Ba4Tb8Rh14Ir9 (#10) | r2SCAN | shear modulus μ 45 GPa | elastic modulus 122 GPa
CaFeCoSi2 (#119) | r2SCAN | shear modulus μ 74 GPa | elastic modulus 179 GPa
NiAlO(AsO4) (#2) | r2SCAN+U | shear modulus μ 89 GPa | elastic modulus 221 GPa
InZrTe2 (#166) | r2SCAN+rVV10 | shear modulus μ 21 GPa | elastic modulus 54 GPa
CaFeTeO6 (#149) | r2SCAN+U | shear modulus μ 51 GPa | elastic modulus 132 GPa
Cu11Hg6ZnSn5BTe24 (#1) | r2SCAN | shear modulus μ 21 GPa | elastic modulus 55 GPa
LiAgF6 (#163) | r2SCAN+rVV10 | shear modulus μ 8 GPa | elastic modulus 22 GPa
Li3Pd2H3 (#139) | r2SCAN | shear modulus μ 30 GPa | elastic modulus 76 GPa
BaIn4O7 (C2/c) | r2SCAN | shear modulus μ 16 GPa | elastic modulus 45 GPa
NiPt3 (#166) | r2SCAN | shear modulus μ 83 GPa | elastic modulus 224 GPa
YRu2 (#194) | r2SCAN | shear modulus μ 41 GPa | elastic modulus 115 GPa
Hf3Ga2B4 (P-6m2) | r2SCAN | shear modulus μ 86 GPa | elastic modulus 219 GPa